crystal & symmetry & case & functional & result \\
\hline
Zr2RuSi2 & Immm & uniaxially strained by -0.5% along [001] & r2SCAN+SOC & density of states within about 0.2 eV of the Fermi energy 0.517 states/eV per atom; strain-induced change in total energy 0.373 meV atom⁻¹; uniaxial stress (+ tensile, − compressive) -1.454 GPa \\
AgYAl4 & Immm & on the lattice of MgYAl4 & WC & density of states within about 0.2 eV of the Fermi energy 0.433 states/eV per atom \\